Computed values

formula; symmetry; system; theory; remark; result
zincblende indium phosphide; -; potassium at an interstitial site, lowest-energy structure on the migration pathway; PBEsol; the same calculation in r2SCAN missed its lab check; "relaxation volume for q = +1, EF at the VBM 25.8 Å3; relaxation volume in charge state +1 with the Fermi level at the conduction band minimum 38.6 Å3"
4H-silicon carbide; -; complex of a boron dopant on a silicon site and a carbon-on-silicon antisite defect, lowest-energy structure taken separately for each charge; HSE06; not checked against measurements; "relaxation volume for q = +1, EF at the VBM -12.9 Å3; relaxation volume in charge state +1 with the Fermi level at the conduction band minimum -12.6 Å3; biaxial strain coefficient of the formation energy ((001) plane, tensile strain positive) in charge state +1, Fermi energy at the valence-band maximum 293 meV/%; strain derivative of the defect formation energy for uniaxial stress along [100] (tensile strain positive), charge state +1, EF at the VBM, minimum over defect orientations 27 meV/%; strain coefficient of the formation energy (tension positive) for uniaxial loading along [100] with free lateral relaxation, most positive over orientations, charge +1, Fermi level at EV 172 meV/%"
monoclinic HfO2; P21/c; N on O's site next to Sn on Hf's site, in its lowest form at each charge; r2SCAN; not checked against measurements; "relaxation volume for q = +1, EF at the VBM 3.0 Å3; relaxation volume in charge state +1 with the Fermi level at the conduction band minimum 3.8 Å3; biaxial strain coefficient of the formation energy ((001) plane, tensile strain positive) in charge state +1, Fermi energy at the valence-band maximum 4 meV/%; strain derivative of the defect formation energy under uniaxial tension along [100], charge state +1, Fermi level at the VBM 1 meV/%"
corundum (alumina); -; complex of a lanthanum dopant on an aluminum site and a zirconium dopant on an aluminum site, lowest-energy structure taken separately for each charge; DD-r2SCAN; not checked against measurements; defect relaxation volume for q = 0 30.7 Å3
wurtzite gallium nitride; -; complex of a manganese dopant on a gallium site and a zinc dopant on a gallium site, lowest-energy structure taken separately for each charge; HSE06; not checked against measurements; "relaxation volume for q = -1, EF at the VBM 3.3 Å3; relaxation volume in charge state -1 with the Fermi level at the conduction band minimum -2.8 Å3; biaxial strain coefficient of the formation energy ((001) plane, tensile strain positive) in charge state -1, Fermi energy at the valence-band maximum -73 meV/%; strain derivative of the defect formation energy for uniaxial stress along [100] (tensile strain positive), charge state -1, EF at the VBM, minimum over defect orientations -41 meV/%; strain coefficient of the formation energy (tension positive) for uniaxial loading along [100] with free lateral relaxation, most positive over orientations, charge -1, Fermi level at EV -17 meV/%"